{"compound": "baddeleyite-type HfO2", "system": "point defect La_Hf, charge +2, spin 3/2, about C1 symmetry, nucleus: O with 1 O at 2.09 Å and 4 Hf at 2.20 to 2.45 Å, 8.04 Å from the atom with the most spin", "method": "HSE06", "remark": "a lower, rearranged state exists", "isotropic ¹⁷O hyperfine coupling a [MHz]": -25.0, "axial ¹⁷O hyperfine coupling b (A∥ = a + 2b) [MHz]": -24.6, "quadrupole coupling eQVzz/h of ¹⁷O [MHz]": -7.26, "field-gradient asymmetry η": 0.05, "net spin on the atom (in its Voronoi cell) [electrons]": 0.454, "net s spin on the atom (in its PAW sphere) [electrons]": 0.012}